First-principles data

Crystal, Case, Functional, Remark, Result
hydrogenated amorphous silicon carbon nitride (SiCN:H) with 39 at.% H (model composition Si36N22C28H54), "reaction Si-C + NH3 → Si-NH2 + H-C of one molecule with one Si-C bond, for one 1.96 Å Si–C bond selected for low transition-state energy, attacked Si coordinated by 1 N and 3 C, leaving C by 1 H and 3 Si, at 102°, 111° and 121° to the breaking bond", PBE0-D3(BJ) on r2SCAN+rVV10 geometries, the glass is a bond-switching model, calculated Γ-point band gap of the cell before the molecule is introduced 5.67 eV; calculated zone-center band gap of the supercell with the intact molecule next to the reaction site 5.66 eV; calculated E_LUMO − E_HOMO at Γ for the TS cell 4.76 eV; calculated cell bandgap at the Γ point after the reaction 5.77 eV
a-HfO2/a-Al2O3 stack, Hf atom (bonded to 6 O at 1.90 to 2.28 Å; 2.0 Å from the defect's centre; 0.4 Å into the amorphous HfO2 from the interface) at an O vacancy (charge +2; 0.5 Å into the amorphous Al2O3 from the interface) in a stack, HSE06 ΔSCF, atoms' shifts narrowly missed their lab check; one small model of the interface; includes a wider rearrangement of the stack; the frozen core made Hf's shifts 21% too large in test molecules, ΔEB(Hf 4f) relative to the same atom in the defect-free system 0.01 eV
Cl–Si(100)(2×1) with one Si–Cl bond per dimer atom, "surface Si atom (bonded to 3 Si, and to Br of the adsorbate; 1.9 Å below the adsorbate-free surface's top heavy atom) beside reacted HfBr4 (split into Br3ClHf (with Cl from the slab, with no bond to the surface) and Br (on Si)), adsorbed at a surface density of 0.85 × 10¹⁴ per cm²", PBEsol ΔSCF on r2SCAN+rVV10 geometries, "its lab check passed, but had no case like this; other products may be lower", "Si 2p3/2 binding energy (referenced to the vacuum level of the adsorbate-free surface, calibrated to one measured line) 105.70 eV; Si 2p3/2 relative binding energy (substrate line set to zero) 0.69 eV"
"hydroxylated α-Al2O3(0001), with 15.3 bridging OH per nm²", "C atom (in C6H17HfN2O; bonded to 2 H, N and C; one of 2 alike) of the adsorbed product of the step O-Hf(NEtMe)3* + H2O → O-Hf(NEtMe)2(OH)* + HNEtMe (earlier: Hf(NEtMe)4 binds at O-H and loses NEtMe as HNEtMe), coverage 0.73 per nm²", r2SCAN on r2SCAN+rVV10 geometries, the product may have lower forms, ground-state q_Bader(C) 0.41 e; q_Bader(C) with the core hole (hole charge included) -0.72 e; Bader electron gain ΔN of the adsorbate in response to core ionization (overestimates the transferred charge) 0.11
beta-silicon carbide, vanadium-on-carbon substitution, r2SCAN with HSE06 band edges, less sure for a partly filled d or f shell; an unsure finite-size correction; this method missed its lab check, trap level Et − Ev (2+/3+) 0.84 eV; trap depth Ec − Et (2+/3+) 1.38 eV
inward diffusion of O at the Si-terminated IrSi(011) surface, "axes b < a < c, 1.3 O atoms/nm², from its most stable site up to 2.15 Å deep to that 2.15 to 4.3 Å deep", rev-vdW-DF2 + harmonic transition-state theory, not checked against measurements, log10 of the rate coefficient in 1/s at 200 °C 5.1; log10 of the rate coefficient in 1/s at 300 °C 6.5; log10 of the rate coefficient in 1/s at 400 °C 7.5
gaseous AlH2Me, name: dihydrido(methyl)aluminium, ωB97M-V//ωB97X-D3(BJ), not checked against measurements, AEA 0.05 eV; VDE (anion) 0.69 eV
a-In–Ga–Zn–O with cation ratio In:Ga:Zn = 1:1:4, "Ga atom (bonded to 4 O; 3.06 Å from the defect) at interstitial H (charge +1; as a hydroxyl; nearest metals Ga at 2.5 Å, Zn at 2.5 Å, Zn at 2.5 Å, Zn at 2.6 Å and Zn at 2.9 Å)", r²SCAN, such values missed their lab check; a learned potential made the glass, C_Q(⁷¹Ga) -14.0 MHz; ηQ 0.78